Simulation summary

formula & case & functional & remark & mean cation q_Bader (cation layer 1 from the surface, two-face average) [e] & mean cation q_Bader (cation layer 2 from the surface, two-face average) [e] & mean cation q_Bader (cation layer 3 from the surface, two-face average) [e] \\
\hline
substrate-free HfO2 film 6 cation layers thick, cut parallel to the (001) plane of the tetragonal P42/nmc crystal & indexed on a 3.6 × 3.6 × 5.2 Å cell, at +3% biaxial strain, bare & r2SCAN+rVV10 & not checked against measurements; it may have no barrier to the lower form; only metastable & 2.58 & 2.64 & 2.66 \\